- Se in place of Ge at the interface of NiGe(010) on Ge(001), 1.55×10¹⁴ per cm²: DFT (r2SCAN) (remark: the Fermi level reaches a band edge; an idealized interface; this method failed its lab check) electron barrier 0.35 eV, hole barrier 0.01 eV
- Pnma YScO3(110) on P63/mmc WS2(0001): r²SCAN+rVV10 with HSE06 band edges valence offset (film less substrate) -0.64 eV, conduction offset (film less substrate) 4.16 eV
- tetragonal MnPd(110) on cubic CaF2(110): r²SCAN+rVV10 with HSE06 band edges (remark: this method failed a lab check: a barrier's change between two metals on one substrate) electron barrier 2.98 eV, hole barrier 6.51 eV
- Ti5Si3 on H-terminated diamond(110): DFT (r2SCAN) interface energy 1.29 J/m²
- AlP/Ga0.5Al0.5P heterostructure on a (001) GaP substrate: HSE06 + spin-orbit coupling electron barrier from the first layer into the second 0.312 eV, hole barrier from the first layer into the second -0.304 eV, calculated first layer's gap 2.204 eV, calculated second layer's gap 2.213 eV
- rhombohedral CaSnF6(01-12)/trigonal CaZn2P2(10-11): r²SCAN+rVV10 work of separation 0.39 J/m², shortest distance across 2.21 Å, interface dipole 0.27 eV
- amorphous SiO2/largely crystalline HfO2 with an oxide layer whose cations are 75% Sc and 25% Nb: DFT (r2SCAN) (remark: a learned potential made the glass) threshold shift -0.209 V, added thickness 2.429 Å, energy per cation from its crystalline oxide 0.171 eV
- Pd(001) on Ta2O5(100) (B-type pentoxide type): r²SCAN+rVV10 (remark: this method failed a lab check: a work of adhesion's change between two substrates) work of separation 1.19 J/m², work of adhesion (at most twice the metal's surface energy) 1.19 J/m², contact angle 116 degrees